Ti5Cu2Al3 [P-1, No. 2], neutral Cu monovacancy, pure-element reservoirs, 30-atom supercell by HSE06 (remark: doubtful: it includes the strain energy of another functional's geometry) → formation energy 2.0 eV
MgCd3Hg4Te8 [Pm], neutral Cd vacancy (site 3 of 3), 32-atom cell, from the pure elements by r2SCAN → formation energy 2.6 eV
UNiGa5 [P4/mmm], neutral Ni-on-Ga antisite (12-fold site), 28-atom cell, from the pure elements by r2SCAN (remark: not the ground state; doubtful) → formation energy 0.3 eV
Ga2AlAsSb2 [Pm, No. 6], neutral Ga monovacancy (site 4 of 4), pure-element reservoirs, 24-atom supercell by r2SCAN (remark: doubtful) → formation energy 2.6 eV
ordered Cd0.2Hg0.2Zn0.6Te [Cm, No. 8], neutral Te monovacancy (site 2 of 5), pure-element reservoirs, 30-atom supercell by r2SCAN (remark: doubtful: the cell, or its vacuum, may be too small for this result) → formation energy 1.9 eV
Ba2CaPt7B2 [C2/m], neutral Pt-on-Ba antisite, 36-atom cell, from the pure elements by BEEF-vdW (remark: doubtful: it includes the strain energy of another functional's geometry) → formation energy 2.3 eV
CrFe2Ni5 [I4/mmm], neutral Fe-on-Cr antisite, 32-atom cell, from the pure elements by r2SCAN (remark: doubtful: it includes the strain energy of another functional's geometry) → formation energy -1.2 eV
ordered In0.75Ga0.25P [Pmm2, No. 25], neutral Ga monovacancy, pure-element reservoirs, 32-atom supercell by PET-OMat-S+D3(BJ) (machine-learned potential) → formation energy 4.3 eV
Pt5InBi [P4/mmm, No. 123], neutral In monovacancy, pure-element reservoirs, 28-atom supercell by r²SCAN+SOC (remark: doubtful: it includes the strain energy of another functional's geometry) → formation energy 2.5 eV
Li5CrCl8 [Cmmm, No. 65], neutral Cl monovacancy (next to 5 Li), pure-element reservoirs, 28-atom supercell by PET-OMat-S (machine-learned potential) → formation energy 2.7 eV
Ba3RuCu2O9 [P-3m1, No. 164], neutral Ba monovacancy (site 1 of 2), pure-element reservoirs, 30-atom supercell by HSE06 (remark: doubtful: it includes the strain energy of another functional's geometry) → formation energy 9.6 eV
La3YIn4 [P4/mmm, No. 123], neutral In-on-La antisite defect (8-fold site), pure-element reservoirs, 32-atom supercell by r²SCAN+SOC (remark: doubtful: it includes the strain energy of another functional's geometry) → formation energy 1.1 eV
La9ScSn2 [P4/mmm, No. 123], neutral La monovacancy (site 1 of 4), pure-element reservoirs, 24-atom supercell by HSE06 (remark: doubtful: it includes the strain energy of another functional's geometry) → formation energy 0.8 eV
K2SnTeO6 [R3, No. 146], neutral K monovacancy (site 2 of 2), pure-element reservoirs, 40-atom supercell by r2SCAN → formation energy 5.1 eV
In7N6As [P1, No. 1], neutral N monovacancy (site 3 of 6), pure-element reservoirs, 28-atom supercell by LDA (remark: doubtful: it includes the strain energy of another functional's geometry) → formation energy 2.1 eV
ScSb [P6_3/mmc, No. 194], neutral Sc-on-Sb antisite defect (site 2 of 2), antimony-rich, 32 atoms/cell by HSE06 (remark: doubtful: it includes the strain energy of another functional's geometry) → formation energy 7.1 eV